Formula & System & Functional & Remark & -3/-4 CTL referenced to the 4H-SiC VBM [eV] & (-3/-4) level below E$_C$ of 4H-SiC [eV] & (-3/-4) charge transition level above the VBM of amorphous SiO$_2$ [eV] & Thermodynamic transition level (-3/-4), energy below the conduction band minimum of amorphous SiO$_2$ [eV] \\
\hline
V_Si near the interface of SiO$_2$ on the 4H polytype of SiC, (1$\bar{1}$00) face & distance to interface 1: 5.5 Å, within 4H-SiC, site coordination: 4 C & HSE06 & one site in one model; one charge is only metastable; this method missed its lab check & 3.37 & -0.24 & 5.53 & 1.94 \\